DFT results

crystal & space group & theory & remark & isotropic aggregate VS [km/s] & Debye temperature from elastic wave velocities [K] \\
\hline
Ag4Cd2Si2Se7S & Pm & PET-OMat-S (machine-learned potential) & - & 1.686 & 190.6 \\
NiPd3Ag & C2/c, No. 15 & EAM (force field) & - & 2.009 & 276.3 \\
Sc2Co2MnFeGe4 & C222, No. 21 & MACE-MPA-0 (machine-learned potential) & not the ground state & 2.739 & 369.1 \\
Ba4Li3AgSb4 & Imm2, No. 44 & DFT-PBEsol & - & 2.222 & 233.8 \\